{"compound": "Na5CuO2Te", "space_group": "P4/mmm", "method": "GGA-PBEsol", "volume [Å³/atom]": 20.4}
{"compound": "MgIn2Se2S2", "space_group": "No. 166", "method": "r2SCAN+rVV10", "density [g/cm³]": 4.43, "energy above competing phases [meV/atom]": 9, "cohesive energy [eV/atom]": 3.65}
{"compound": "SrCoSi", "space_group": "P4/nmm", "method": "GGA-PBEsol", "phonon-limited resistivity at 300 K [μΩ cm]": 19.3}
{"compound": "NaPbLaSe3", "space_group": "Cmcm", "method": "HSE", "calculated band gap [eV]": 1.71}
{"compound": "LaPtBC", "space_group": "No. 129", "method": "GGA-PBE", "calculated band gap [eV]": 0.00}
{"compound": "SbI3", "space_group": "R-3c", "method": "r2SCAN+rVV10", "net magnetic moment [μB/atom]": 0.00}
{"compound": "HfGeTe3", "space_group": "No. 12", "method": "r2SCAN+rVV10", "formation energy [eV/atom]": -0.59}
{"compound": "ordered NaTa0.5Nb0.5S2", "space_group": "No. 187", "system": "temperature: 300", "method": "r²SCAN", "lattice thermal conductivity in its best direction at 300 K by the Boltzmann equation in r2SCAN [W/(m K)]": 19.63, "lattice thermal conductivity in r2SCAN at 300 K in the worst direction [W/(m K)]": 2.52, "ratio of the lattice thermal conductivity in r2SCAN at 300 K in the best direction to that in the worst": 7.8, "mean lattice thermal conductivity with one isotope of each element at 300 K by the Boltzmann equation in r2SCAN [W/(m K)]": 14.00, "mean width of the phonons, as a share of their frequency, in r2SCAN at 300 K [%]": 0.8, "share of the lattice thermal conductivity that is tunnelling between modes at 300 K by the Boltzmann equation in r2SCAN [%]": 1}
{"compound": "SrIr6Sb4", "space_group": "No. 187", "method": "r²SCAN", "net magnetic moment [μB/atom]": 0.00}
{"compound": "CaZn4Se4S", "space_group": "Imm2", "method": "HSE", "calculated least direct gap [eV]": 2.35, "density [g/cm³]": 4.51, "energy above competing phases [meV/atom]": 108}
{"compound": "tungsten trioxide (WO3)", "space_group": "No. 129", "method": "r2SCAN+D4", "hole mass in the lightest direction [mₑ]": 1.07, "holes' distance to the next band at their edge [eV]": 0.37}
{"compound": "magnesium metaphosphate (MgP2O6)", "space_group": "No. 15", "observed": "MgP2O6 (amorphous): density = 2.43 g/cm³ (melt-quenched glass)", "method": "r²SCAN", "density [g/cm³]": 2.98, "energy above competing phases [meV/atom]": -41, "cohesive energy [eV/atom]": 5.43}
{"compound": "SrAg2Tl", "space_group": "No. 51", "method": "PBEsol with the coupling to phonons", "Sommerfeld coefficient γ [mJ/(mol K²)]": 5.13}
{"compound": "KAsF6", "space_group": "R-3", "method": "r²SCAN", "density [g/cm³]": 3.43, "energy above competing phases [meV/atom]": -250, "cohesive energy [eV/atom]": 3.77}
{"compound": "Ba3Th3Sb2As4", "space_group": "P-3m1", "method": "r2SCAN+rVV10, averaged at 300 K", "mean hole mass [mₑ]": 0.75}
{"compound": "Al2TaO4(PO4)", "space_group": "No. 82", "method": "r2SCAN+rVV10", "density [g/cm³]": 2.93, "cohesive energy [eV/atom]": 6.46}